Calculated properties

crystal  case  functional  remark  result
bare Ru(0001)  surface Ru atom (bonded to 9 Ru, and to C of the adsorbate; level with the adsorbate-free surface's top heavy atom) beside the adsorbed product of the step ZnEt2 → ZnEt* + Et*, coverage 0.99 per nm²  r2SCAN ΔSCF on r2SCAN+rVV10 geometries  its lab check passed, but had no case like this; the product may have lower forms  core-level Ru 3d5/2 binding energy (from the Fermi level, calibrated to one measured line) 279.77 eV; core-level Ru 3d5/2 binding-energy shift (relative to the substrate's own line) -0.22 eV; initial-state part of the Ru 3d5/2 shift (relative to the substrate's own line) -0.17 eV; final-state (screening) part of the Ru 3d5/2 shift (relative to the substrate's own line) -0.05 eV
bare (110) face of RuAl  surface Ru atom (bonded to 6 Al and 4 Ru, and to 2 Cl of the adsorbate; 0.1 Å above the adsorbate-free surface's top heavy atom) beside reacted PCl3 (split into P (on Al and Ru) and 3 × Cl (on Al and Ru)), θ = 1.00 nm⁻²  RPBE ΔSCF on r2SCAN+rVV10 geometries  its lab check passed, but had no case like this; its calibration, in a metal, may not carry over; other products may be lower  core-level Ru 3d5/2 binding energy (from the Fermi level, calibrated to one measured line) 278.77 eV